Calculated properties

r2SCAN+rVV10 predicts that the francium lithium americium bromide Fr$_{2}$LiAmBr$_{6}$ in Fm$\bar{3}$m has an electron band mass of 4.30 m₀.